tetragonal Y2Pt4In3Ge (P-4m2); r²SCAN; permittivity at 633 nm (ε1): -7.2; permittivity at 633 nm (ε2): 17
LaRh2P (Cmcm); r²SCAN; permittivity at 633 nm (ε1): 1.9; permittivity at 633 nm (ε2): 17
orthorhombic Ru4Al3Ge (Pmmm); r²SCAN; permittivity at 633 nm (ε1): 1.0; permittivity at 633 nm (ε2): 4.0
orthorhombic Ni3IrGe2 (Pmc21); r²SCAN; permittivity at 633 nm (ε1): 0.80; permittivity at 633 nm (ε2): 20
SrCaAg2Bi2 (P-3m1); r2SCAN+rVV10; permittivity at 633 nm (ε1): 25; permittivity at 633 nm (ε2): 17
MgPd2Sb (P63/mmc); r²SCAN; permittivity at 633 nm (ε1): 3.5; permittivity at 633 nm (ε2): 18
tetragonal Sc2NiPt (P4/mmm); r²SCAN; permittivity at 633 nm (ε1): -3.8; permittivity at 633 nm (ε2): 7.4
tetragonal CaPt3P (P4/nmm); r²SCAN; permittivity at 633 nm (ε1): -0.42; permittivity at 633 nm (ε2): 25
MgPd8Zn2 (C2/m); r²SCAN; permittivity at 633 nm (ε1): -8.6; permittivity at 633 nm (ε2): 21
orthorhombic ZrRhIrPt (Pmmm); r²SCAN; permittivity at 633 nm (ε1): 6.9; permittivity at 633 nm (ε2): 19
tetragonal LaY6In (P4/mmm); r²SCAN; permittivity at 633 nm (ε1): -4.4; permittivity at 633 nm (ε2): 16
tetragonal Ta5Sb4 (I4/m); r²SCAN; permittivity at 633 nm (ε1): 3.1; permittivity at 633 nm (ε2): 20